1. Ru(0001) (clean surface), I atom (bonded to Ti, and to 3 Ru of the surface; one of 2 alike) of intact adsorbed TiI4, areal coverage of 0.99 per square nanometer: r2SCAN+rVV10 (remark: partly dissociated, with a bond stretched by over 18%; at best metastable, as a reacted form is lower) I-Ti bond distance 3.12 Å, smallest r(I–Ru) to a substrate atom 2.76 Å, longest I–Ru bond length to the surface 2.89 Å, height relative to the topmost heavy atom of the surface before adsorption 2.3 Å